Calculated properties

Q: What does r2SCAN+SOC give for the point defect Ta_{V}⁰ (site 2 of 2) in Ta₂WV₃C₆ (C2/m) (24-atom simulation cell, with respect to the elemental phases)?
A: The formation energy is -0.2 eV.

Q: What does DFT (r2SCAN) give for the point defect V_{La}⁰ (8-fold site) in La₃InSn₃ (P-1) (supercell of 28 atoms)?
A: The mean outward shift of the defect site's first shell of neighbours is -0.149 Å and the largest shift of a host atom is 1.328 Å.

Task: estimate the r2SCAN+D3(BJ) result for In3GaTe2Se2 (Cm) (remark: doubtful: the gap is so narrow that the bands may be inverted).
Answer: mean electron effective mass 0.13 m_e

Task: estimate the DFT (r2SCAN) result for the CdHg₂STe₂(010) surface (Cmc2₁) (7.7 Å thick).
Answer: electron affinity 4.2 eV

Q: What does DFT (r2SCAN) give for the point defect V_{Sn}⁰ in SnSi₃ (C2/m) (32-atom simulation cell, Si-rich chemical potentials)?
A: The formation energy is 1.5 eV.

Task: estimate the DFT (r2SCAN) result for the Pb₆S₂SeTe₃(010) surface (C2/m) (13.2 Å thick).
Answer: surface energy 0.3 J/m2

Task: estimate the DFT (PBEsol) result for Ti₂Mo₂Rh (I4/mmm) (remark: without LO-TO splitting).
Answer: highest zone-center phonon frequency 313 cm-1

Q: What does hybrid DFT (HSE06) give for the point defect Al_{Zn} in Pd₈Zn₂P (P4/mmm) (1/8 substitution) (remark: doubtful: it includes the strain energy of another functional's geometry)?
A: The substitution energy is -1.4 eV.

Task: estimate the MS0 result for the PbCdSnS₃(11-20) surface (P3m1) (4.0 Å thick).
Answer: computed smallest direct gap 2.235 eV

Q: What does TASK give for Tl2MnCl2Br4 (I4/mmm)?
A: The largest spin moment on one atom is 3.508 μB.

Q: What does hybrid DFT (HSE06) give for Ag4CuZn5 (P4/mmm) (remark: doubtful: it includes the strain energy of another functional's geometry)?
A: The formation energy is -0.1 eV/atom.

Task: estimate the DFT (PBEsol) result for SrPtAl₆ (P4/mmm).
Answer: density of states within about 0.4 eV of the Fermi level 0.298 states/eV per atom